Calculated properties

## Ni5Ga2Al in Cmmm
r2SCAN results
bulk modulus: 189 GPa